Calculations on the gas-phase ligand exchange Al(CH3CH(CH3)O)(CH3)2 + GeH4 → AlH(CH3)2 + GeH3OCH(CH3)2 with PBE0-D3(BJ)//ωB97X-D3(BJ) (remark: not checked against measurements) yield a ΔH of reaction at 298 K of 120.9 kJ mol⁻¹.
With ωB97M-V//ωB97X-D3(BJ), we obtain for the formation of [Cu(SiH2Cl)(acac)Cl] from [Cu(acac)] and SiH2Cl2 by gas-phase oxidative addition (acac: acetylacetonate) (remark: this method missed its lab check on transition metals' reaction enthalpies; a species has a lower, rearranged form; a species is a high-lying triplet, not what would really form) a ΔH of reaction at 298 K of 148.5 kJ mol⁻¹, a free enthalpy of reaction ΔrG at 100 °C and 1 bar of 198.6 kJ mol⁻¹, a free enthalpy of reaction ΔrG at 200 °C and 1 bar of 213.8 kJ mol⁻¹, a free enthalpy of reaction ΔrG at 300 °C and 1 bar of 229.0 kJ mol⁻¹ and a free enthalpy of reaction ΔrG at 400 °C and 1 bar of 244.4 kJ mol⁻¹.
Calculations on the gas-phase ligand exchange PtF6 + TiCl4 → PtClF5 + TiCl3F with PW6B95-D3(BJ)//ωB97X-D3(BJ) (remark: not checked against measurements; strong spin-orbit coupling is left out) yield a ΔH of reaction at 298 K of -105.5 kJ mol⁻¹.
With PBE0-D3(BJ)//ωB97X-D3(BJ), we obtain for the homogeneous gas reaction Ta(CH3)3Cl2 + SiCl2 → Ta(SiCl2CH3)(CH3)2Cl2 (bond insertion) (remark: the same calculation in ωB97M-V missed its lab check on transition metals' reaction enthalpies) a ΔH of reaction at 298 K of -180.7 kJ mol⁻¹.
Calculations on the ligand redistribution Sn(CH3)4(g) + Zn(C2H5)2(g) → Sn(C2H5)(CH3)3(g) + Zn(C2H5)(CH3)(g) with r2SCAN-D4//ωB97X-D3(BJ) (remark: not checked against measurements) yield a ΔH of reaction at 298 K of -7.5 kJ mol⁻¹.
With ωB97M-V//ωB97X-D3(BJ), we obtain for the ligand redistribution B(CH2CH3)2(CH3)(g) + Zn(C2H5)2(g) → B(CH2CH3)3(g) + Zn(C2H5)(CH3)(g) (remark: not checked against measurements) a ΔH of reaction at 298 K of -12.7 kJ mol⁻¹, a free enthalpy of reaction ΔrG at 100 °C and 1 bar of -8.4 kJ mol⁻¹, a free enthalpy of reaction ΔrG at 200 °C and 1 bar of -7.3 kJ mol⁻¹, a free enthalpy of reaction ΔrG at 300 °C and 1 bar of -6.2 kJ mol⁻¹ and a free enthalpy of reaction ΔrG at 400 °C and 1 bar of -5.2 kJ mol⁻¹.
With PW6B95-D3(BJ)//ωB97X-D3(BJ), we obtain for the gas-phase reaction Pt(CH3)2(cod) + N2H4 → Pt(CH3)2(NH2)2(cod) (cod: 1,5-cyclooctadiene) (remark: the same calculation in ωB97M-V missed its lab check on transition metals' reaction enthalpies; the path may end in a higher isomer of the product) a ΔH of reaction at 298 K of 34.2 kJ mol⁻¹.
Calculations on the gas-phase reaction SiClI3 + HI → SiI4 + HCl with ωB97M-V//ωB97X-D3(BJ) yield a ΔH of reaction at 298 K of 15.6 kJ mol⁻¹, a free enthalpy of reaction ΔrG at 100 °C and 1 bar of 22.1 kJ mol⁻¹, a free enthalpy of reaction ΔrG at 200 °C and 1 bar of 24.3 kJ mol⁻¹, a free enthalpy of reaction ΔrG at 300 °C and 1 bar of 26.6 kJ mol⁻¹ and a free enthalpy of reaction ΔrG at 400 °C and 1 bar of 29.0 kJ mol⁻¹.